First-principles data

Formula  Case  Theory  Result
CH<sub>3</sub>COH* dissociation to CH<sub>2</sub>COH* + H* at the (111) surface of rhodium  -  harmonic transition-state theory on RPBE//rev-vdW-DF2  log10 of the forward rate constant in s⁻¹ (200 °C) 5.1; log10 of the forward rate constant in s⁻¹ (300 °C) 6.3; log10 of the forward rate constant in s⁻¹ (400 °C) 7.1; log10 of the backward rate constant in s⁻¹ (300 °C, per site at unit coverages) 7.9
Ni<sub>2</sub>(C<sub>5</sub>H<sub>5</sub>)<sub>2</sub>(CO)<sub>2</sub> (solid)  crystalline molecular solid, P-1, 4 formula units per primitive unit cell, crystallographic disorder removed in the model  rev-vdW-DF2  mean Ni-C bond length 2.047 Å; mean bridged Ni-Ni distance 2.359 Å; shortest intermolecular O-H contact 2.38 Å; shortest intermolecular H-H contact 2.10 Å; shortest intermolecular C-H contact 2.80 Å; shortest intermolecular Ni-C contact 3.85 Å